DFT results

Task: estimate the r²SCAN result for Nb substituted at the W position in non-crystalline Ru<sub>46</sub>W<sub>28</sub>N<sub>26</sub> (mean over sites) (remark: a learned potential made the glass).
Answer: Bader charge of Nb 1.67 e, Bader region volume of the Nb atom 11.9 Å³, m_Nb 0 Bohr magnetons and first-neighbour distance of the Nb atom 2.05 angstrom

Q: What does r²SCAN give for Nb on Ru's site in RuAl (space group Pm-3m)?
A: The Bader charge on Nb is 0.81 e, the Nb site moment, m(Nb) is 0 Bohr magnetons, the defect relaxation volume is 7.2 Å³, the shortest Nb-Al interatomic distance is 2.76 angstrom and the shortest Nb-Ru interatomic distance is 2.82 angstrom.

Task: estimate the r²SCAN result for migration of the Nb interstitial in RuSi (space group Pm-3m, #221).
Answer: q<sub>Bader</sub>(Nb) at the transition state 0.79 e, magnetic moment of Nb at the transition state 0 Bohr magnetons, transition-state relaxation volume 34.4 Å³, d<sub>min</sub>(Nb-Ru) at the TS 2.22 angstrom and d<sub>min</sub>(Nb-Si) at the TS 2.30 angstrom

Q: What does r²SCAN give for Nb migration by the vacancy mechanism in RuTi (space group Pm-3m) (on Ru's site, paired with a vacancy of Ru) (remark: a structure wasn't relaxed in its final electronic state)?
A: The q<sub>Bader</sub>(Nb) at the transition state is -0.33 e, the magnetic moment of Nb at the transition state is 0 Bohr magnetons, the transition-state relaxation volume is 6.2 Å³, the d<sub>min</sub>(Nb-Ti) at the TS is 2.66 angstrom and the d<sub>min</sub>(Nb-Ru) at the TS is 3.04 angstrom.

Task: estimate the r²SCAN result for Nb migration by the vacancy mechanism in HfC (space group Fm-3m) (on Hf's site, paired with a vacancy of Hf).
Answer: q<sub>Bader</sub>(Nb) at the transition state 1.78 e, magnetic moment of Nb at the transition state 0 Bohr magnetons, transition-state relaxation volume 7.6 Å³ and d<sub>min</sub>(Nb-C) at the TS 1.96 angstrom

Task: estimate the r²SCAN result for an added Nb atom (bonded to 4 O at 1.80 to 1.98 Å; 2.5 Å into the amorphous SiO2 from the electrode's outer plane) at Nb on Si's site (2.5 Å into the amorphous SiO2 from the electrode's outer plane) in a stack of Ru(0001)–amorphous SiO<sub>2</sub>–Ru(0001) junction with O added at an areal density of 1.1 nm⁻² (remark: one small model of the interface).
Answer: ground-state net Bader charge on the niobium atom 2.57 e and number of electrons gained by the core-ionized atom in bands within ~1 eV of E<sub>F</sub> 0.47